First-principles data

Calculations on a slab model of the monoclinic HfO₂ (001) surface (P21/c, free-standing, 6 cation layers) (26 Å² surface cell, 4 H₂O added to each of the top and bottom faces) with HSE06 on r²SCAN+rVV10 geometries (remark: not checked against measurements) yield an E_form from bulk monoclinic P21/c and free molecular H₂O at 0 K of -185.4 meV per cation.

With r²SCAN+rVV10, we obtain for a slab model of the monoclinic Hf₀.₅Zr₀.₅O₂ (001) surface (P21/c, free-standing, 6 cation layers) (4 H₂O adsorbed on each side of the slab per 27 Å² cell, alternating Hf and Zr cation planes) (remark: not checked against measurements) an E_form from bulk monoclinic P21/c and free molecular H₂O at 0 K of -280.8 meV per cation and an E(parent bulk) − E(monoclinic P21/c bulk) of 0.4 meV per cation.